compound; space group; method; result
tetragonal Ti4NbIn3; I4/mmm; r2SCAN; "density 7.08 g/cm³; energy above competing phases 6 meV/atom; cohesive energy 4.28 eV/atom; states at Fermi level 0.48 per eV per atom"
orthorhombic Y2Zn3; Immm; r2SCAN+rVV10; "density 5.98 g/cm³; energy above competing phases 76 meV/atom; cohesive energy 3.10 eV/atom; states at Fermi level 0.78 per eV per atom"
SrCd; Pm-3m; r2SCAN; "density 5.03 g/cm³; energy above competing phases -12 meV/atom; cohesive energy 1.77 eV/atom; states at Fermi level 0.69 per eV per atom"
HfSi2O6; Ibam; r2SCAN; "density 3.75 g/cm³; energy above competing phases 170 meV/atom; cohesive energy 6.78 eV/atom"
YVO3; Pnma; r2SCAN+U; density 5.53 g/cm³
orthorhombic Y2GaSn; Amm2; r2SCAN+rVV10; "density 5.98 g/cm³; energy above competing phases 11 meV/atom; cohesive energy 4.65 eV/atom; states at Fermi level 0.64 per eV per atom"
Ga2Al2TiO8; C2/m; r2SCAN; "density 4.47 g/cm³; energy above competing phases 10 meV/atom; cohesive energy 5.93 eV/atom"
Zr3Pd4Bi4; I-42m; r2SCAN; "density 9.54 g/cm³; energy above competing phases -30 meV/atom; cohesive energy 4.47 eV/atom"
tetragonal Mn4FeAl5; P4/mmm; r2SCAN; "density 4.99 g/cm³; energy above competing phases 12 meV/atom; cohesive energy 3.85 eV/atom; states at Fermi level 0.46 per eV per atom"
orthorhombic Ba2Pt4Ge5; Cmcm; r2SCAN; "density 9.90 g/cm³; energy above competing phases 24 meV/atom; cohesive energy 4.95 eV/atom; states at Fermi level 0.39 per eV per atom"
Lu17Al6TaO36; P1; r2SCAN; "density 8.77 g/cm³; cohesive energy 7.04 eV/atom"
hexagonal NaAu6Ga4; P-6m2; r2SCAN; "density 12.15 g/cm³; energy above competing phases 45 meV/atom; cohesive energy 3.22 eV/atom; states at Fermi level 0.26 per eV per atom"